Simulation summary

Calculations on Ti$_6$O (P$\bar{3}$1m) (-1.2% equibiaxial strain in (11$\bar{2}$0)) with GFN1-xTB (tight binding) yield a strain-induced change in total energy of 2.438 meV atom⁻¹ and a mean in-plane stress σ$_∥$ (positive = tensile) of -2.979 GPa.